{"compound": "orthorhombic SnGe2", "space_group": "Pmm2", "system": "F_i⁰ defect, supercell of 24 atoms, under tin-rich conditions", "method": "BLYP", "remark": "doubtful: it includes the strain energy of another functional's geometry", "energy of formation [eV]": -2.2}
{"compound": "tetragonal SrRuAgP", "space_group": "P4/nmm", "system": "V_Ru⁰ defect, 32-atom simulation cell, with respect to the elemental phases", "method": "PET-OMAD-S (machine-learned potential)", "energy of formation [eV]": 2.2}
{"compound": "W2TiMoTe8", "space_group": "P1", "system": "neutral W vacancy, 24-atom cell, from the pure elements", "method": "rVV10", "energy of formation [eV]": 1.9}
{"compound": "monoclinic ordered ZnS0.2Se0.4Te0.4", "space_group": "Cm", "system": "V_Zn⁰ defect (next to 1 S and 3 Se), 30-atom simulation cell, with respect to the elemental phases", "method": "MS1", "remark": "doubtful: it includes the strain energy of another functional's geometry", "energy of formation [eV]": 2.9}
{"compound": "Hf5Si4", "space_group": "P-31m", "system": "neutral Hf vacancy (8-fold site), 54-atom cell, Si-rich", "method": "WC", "remark": "doubtful: it includes the strain energy of another functional's geometry", "energy of formation [eV]": 1.6}
{"compound": "tetragonal Rh5NiS8", "space_group": "I-4m2", "system": "Ni_S⁰ defect (next to 1 Ni and 3 Rh), 28-atom simulation cell, with respect to the elemental phases", "method": "HSE06", "remark": "doubtful: it includes the strain energy of another functional's geometry", "energy of formation [eV]": 2.8}
{"compound": "trigonal Hf2PdNi3Al2", "space_group": "P3m1", "system": "Pd_i⁰ defect, 32-atom simulation cell, with respect to the elemental phases", "method": "GGA-PBEsol", "energy of formation [eV]": 0.1}
{"compound": "tetragonal TiTa2NbC4", "space_group": "P4/mmm", "system": "V_C⁰ defect (next to 1 Nb, 4 Ta and 1 Ti), 32-atom simulation cell, with respect to the elemental phases", "method": "optB88-vdW", "remark": "doubtful: it includes the strain energy of another functional's geometry", "energy of formation [eV]": 1.2}
{"compound": "tetragonal ZrRhCuSi2", "space_group": "I-4m2", "system": "Zr_Rh⁰ defect, 25-atom simulation cell, with respect to the elemental phases", "method": "rMS-RPBEl", "remark": "doubtful: it includes the strain energy of another functional's geometry", "energy of formation [eV]": 2.4}
{"compound": "InGa2Al3P6", "space_group": "P3m1", "system": "neutral Al-on-In antisite, 48-atom cell, from the pure elements", "method": "HSE06", "remark": "doubtful: it includes the strain energy of another functional's geometry", "energy of formation [eV]": -1.1}
{"compound": "Sn3Ge4C", "space_group": "P3m1", "system": "neutral Ge vacancy (site 3 of 4), 32-atom cell, from the pure elements", "method": "SevenNet-0 (machine-learned potential)", "remark": "doubtful: it relaxed to a cell whose proportions differ from the given one's by over 8%", "energy of formation [eV]": 0.3}
{"compound": "trigonal NbVP", "space_group": "P31m", "system": "v_Nb⁰ defect, 27-atom simulation cell, with respect to the elemental phases", "method": "GGA-PBEsol", "energy of formation [eV]": 3.1}
{"compound": "monoclinic SnPtS3Te", "space_group": "Cm", "system": "Te_Sn⁰ defect (site 2 of 2), 24-atom simulation cell, with respect to the elemental phases", "method": "r2SCAN+D3(BJ)", "energy of formation [eV]": 1.9}
{"compound": "tetragonal Ba2Bi", "space_group": "I4/mmm", "system": "V_Bi⁰ defect, supercell of 30 atoms, under bismuth-rich conditions", "method": "GGA-PBEsol", "energy of formation [eV]": 3.3}
{"compound": "hexagonal WMo2SnS8", "space_group": "P-6m2", "system": "V_S⁰ defect (site 3 of 4), 48-atom simulation cell, with respect to the elemental phases", "method": "r2SCAN+D3(BJ)", "energy of formation [eV]": 3.7}
{"compound": "Si5Ge7N16", "space_group": "P1", "system": "neutral N vacancy (site 10 of 16), 28-atom cell, from the pure elements", "method": "SevenNet-l3i5 (machine-learned potential)", "energy of formation [eV]": 2.7}